monoclinic gallium(III) oxide, Sb<sub>i</sub> migration, path: the lowest for long-range travel along one line, charge +3 / r²SCAN (remark: a rival form or path lies close; it may have changed its form; not checked against measurements) / migration barrier at -2% biaxial strain in the (001) plane: 1.465 eV
silanol-terminated SiO<sub>2</sub> (α-cristobalite, (101) face) with 4.9 single ≡Si–OH sites per nm², C atom (bonded to 2 H, C and Al; C-C 1.54 Å, C-Al 1.98 Å) of intact adsorbed Al(iBu)3, coverage 0.61 per nm² / r2SCAN ΔSCF on r2SCAN+rVV10 geometries (remark: not checked against measurements) / core-level C 1s binding-energy shift (relative to C bonded to 2 H, C and Al in gaseous Al(iBu)3): -0.93 eV / initial-state part of the C 1s shift (relative to C bonded to 2 H, C and Al in gaseous Al(iBu)3): -0.40 eV / final-state (screening) part of the C 1s shift (relative to C bonded to 2 H, C and Al in gaseous Al(iBu)3): -0.53 eV
amorphous mixed oxide of indium, gallium and zinc in the atomic proportions 1:4:1, O atom (bonded to 2 Ga and 1 Zn; 2.64 Å from the defect) at interstitial H (charge +1; as a hydroxyl; nearest metals In at 2.4 Å, Ga at 2.5 Å, Ga at 2.6 Å, Ga at 2.8 Å and Ga at 3.0 Å) / r²SCAN (remark: not checked against measurements; a learned potential made the glass; without the cell's charged background, about 0.2 eV higher per unit of positive charge; with the core hole its sign may differ) / initial-state O 1s binding-energy shift (relative to its element's mean in the defect-free film): -0.09 eV / initial-state O 1s binding-energy shift (relative to the same atom without the defect): 0.23 eV
the reaction Mo(NH)* → MoN* + H* on Mo/N-terminated β-Mo2N(001) / harmonic transition-state theory on r2SCAN+rVV10//rev-vdW-DF2 (remark: the same calculation in rev-vdW-DF2 missed its lab check on barriers) / log10 of the backward rate constant in s⁻¹ (300 °C, per site at unit coverages): 2.5
gas-phase dissociative electron attachment e⁻ + Te(OH)(OiPr) → Te(OH)⁻ + OiPr / CCSD(T)//ωB97X-D3(BJ) (remark: not checked against measurements) / thermochemical threshold energy at 0 K: 0.75 eV
monoclinic hafnia (P2<sub>1</sub>/c), point defect Ni<sub>Hf</sub>, net spin 1 μB at charge +1 and 2 μB at charge 0 / DD-r2SCAN (remark: the same atoms are lower as another defect; the spin is unsure; the host also self-traps holes; such values missed their lab check) / vertical photoionization energy (hole release from charge +1): 2.08 eV
clean NiSi(010) surface (indexed in Pnma with b as the shortest axis), Cl atom (in Cl2P; bonded to P, and to Ni of the surface) of reacted PCl3 (split into Cl2P (on Ni and Si) and Cl (on Si)), coverage 0.89 per nm² / r2SCAN ΔSCF on r2SCAN+rVV10 geometries (remark: not checked against measurements; the thin slab distorts; the surface is metastable, as it has a lower form; other products may be lower) / core-level Cl 2p3/2 binding-energy shift (relative to Cl bonded to P in gaseous PCl3, after adding the adsorbate-free surface's work function): -2.27 eV / initial-state part of the Cl 2p3/2 shift (relative to Cl bonded to P in gaseous PCl3, after adding the adsorbate-free surface's work function): 0.59 eV / final-state (screening) part of the Cl 2p3/2 shift (relative to Cl bonded to P in gaseous PCl3, after adding the adsorbate-free surface's work function): -2.86 eV
4H-SiC(0001), with one H on each top Si atom, after adsorbing 6.1 HCl per nm², 0.98 nm² cell / r2SCAN+rVV10 (remark: a rebuilt layer, which a real surface needn't reach; on the hexagonally stacked one of this polytype's two terraces) / number of broken back bonds in the cell: 10
H-passivated Si<sub>0.75</sub>Ge<sub>0.25</sub>(001)-2×1, except at the reaction site, pseudomorphic to Si with −1.0% in-plane strain, reaction Si2H6(g) → SiH3* + SiH3* (dissociative adsorption) at the two atoms of one dimer (bare Si and bare Si), 2.36 nm² cell / transition-state theory on HSE06-D3(BJ)//r2SCAN+rVV10 (remark: r2SCAN+rVV10 missed its lab check on barriers; one random arrangement of the alloy) / log10 of the rate of crossing the barrier in s⁻¹ (from the gas at 1 Torr, per free site, 400 °C): 2.1 / log10 of the rate of crossing the barrier in s⁻¹ (from the gas at 1 Torr, per free site, 600 °C): 2.1 / log10 of the rate of crossing the barrier in s⁻¹ (from the gas at 1 Torr, per free site, 800 °C): 2.2 / log10 of the rate of crossing the barrier in s⁻¹ (from the gas at 1 Torr, per free site, 1000 °C): 2.3 / log10 of the rate constant of crossing the barrier in s⁻¹ (from the adsorbed state, 400 °C): 8.6 / log10 of the rate constant of crossing the barrier in s⁻¹ (from the adsorbed state, 600 °C): 9.5
cubic yttria, point defect P<sub>i</sub>, with the pure elements as reservoirs / HSE06 (remark: a lower state may be missing; not checked against measurements) / formation energy with Fermi level in mid gap: 2.43 eV / most stable charge with Fermi level in mid gap: 3 e / formation energy with Fermi level at valence band top (charge +3): -6.05 eV / formation energy with Fermi level at valence band top (charge +1): 0.48 eV / formation energy with Fermi level at valence band top (charge -1): 7.94 eV / formation energy with Fermi level at valence band top (charge -3): 16.16 eV
a-InGaZnO<sub>4</sub>, O atom (bonded to 1 In, 2 Ga and 1 Zn; 2.57 Å from the defect) at interstitial H (charge -1; as H on metal; nearest metals Zn at 1.6 Å, Zn at 1.7 Å, Ga at 2.5 Å, Ga at 2.8 Å and In at 3.5 Å) / r²SCAN (remark: not checked against measurements; a learned potential made the glass; usually not the lowest form at this charge; includes a lasting rearrangement of the glass; without the cell's charged background, about 0.2 eV higher per unit of positive charge; with the core hole its sign may differ) / initial-state O 1s binding-energy shift (relative to its element's mean in the defect-free film): 0.67 eV / initial-state O 1s binding-energy shift (relative to the same atom without the defect): -0.13 eV
*CH<sub>3</sub>CC(O)CCHCHC → *CH<sub>2</sub>CC(O)CCHCHC + *H over Ir(111) / harmonic transition-state theory on optB88-vdW//rev-vdW-DF2 (remark: the same calculation in rev-vdW-DF2 missed its lab check on barriers) / log10 of the forward rate constant in s⁻¹ (200 °C): 10.6 / log10 of the forward rate constant in s⁻¹ (300 °C): 11.1 / log10 of the forward rate constant in s⁻¹ (400 °C): 11.5 / log10 of the backward rate constant in s⁻¹ (300 °C, per site at unit coverages): 7.4